First-principles data

Crystal, Case, Method, Remark, Result
Si-H cleavage reaction between the F⁻ anion and silicon in aqueous media (cluster model: SiH(SiH₃)(OH)-H), "3 added explicit waters, c(etchant) = 1 mol/L, along the associative path", ωB97M-V/C-PCM//B3LYP-D4, this method missed its lab check, "Gibbs energy barrier at 25 °C (largest rise from the reactants or any minimum reached first) 75.7 kJ/mol; log10 of the Eyring rate per bond in s⁻¹ (25 °C, 1 mol/L of etchant) -0.5"
the aqueous cleavage of the Ge-O bond of Ge(SiH3)3-OH (a cluster model of SiGe) by HCl, "3 further explicit waters, etchant at 1 mol/L, its parts already together, associative path", PBE0-D3(BJ)/SMD//B3LYP-D4, this method missed its lab check, "Gibbs energy barrier at 25 °C (largest rise from the reactants or any minimum reached first) 29.1 kJ/mol; log10 of the Eyring rate per bond in s⁻¹ (25 °C, 1 mol/L of preassociated etchant) 7.7"
"GeH₂(OH)-GeH₃ as a germanium cluster model, Ge-Ge bond oxidized by H₂O₂(aq) with HCl(aq)", "multi-step oxidation pathway, 3 extra explicit waters, 1 mol L⁻¹ pre-associated etchant", LC-ωPBE-D3(BJ)/SMD//B3LYP-D4, this method missed its lab check; ωB97M-V's barriers for Ge and SiGe are far above those from measured etch rates, "Gibbs energy barrier at 25 °C (largest rise from the reactants or any minimum reached first, even off the path) 139.0 kJ/mol; log10 of the Eyring rate per bond in s⁻¹ (25 °C, 1 mol/L of preassociated etchant) -11.6"
the aqueous cleavage of the Si-O bond of Si(CH3)(OH)2-OSiH3 (a cluster model of a low-k organosilicate) by water, "2 further explicit waters, in pure water, associative path", r2SCAN-D4/SMD//B3LYP-D4, this method missed its lab check, "Gibbs energy barrier at 25 °C (largest rise from the reactants or any minimum reached first) 99.4 kJ/mol; log10 of the Eyring rate per bond in s⁻¹ (25 °C, in pure water) -4.6"